Calculated properties

HSE06 run on Si vacancy with added H near the interface of SiO2 on Si0.75Ge0.25(001) strained to Si, d_int = 0.9 Å (in Si0.75Ge0.25, from interface #1) (remark: one site in one model; the defect moves or rebonds away from this site; includes a wider rearrangement of the stack; the passivant doesn't stay bonded at the defect; not checked against measurements) finished: hydrogen binding energy relative to the interstitial 8.3 Å inside Si0.75Ge0.25, with the Fermi level at the valence band maximum of Si0.75Ge0.25 (positive if bound) = 1.81 eV, binding energy of H (positive for bound) referenced to the H interstitial 8.3 Å deep in Si0.75Ge0.25, E_F at midgap of Si0.75Ge0.25 = 2.27 eV, dissociation energy to interstitial H 8.3 Å inside the Si0.75Ge0.25, Fermi level at the bottom of the Si0.75Ge0.25 conduction band = 1.81 eV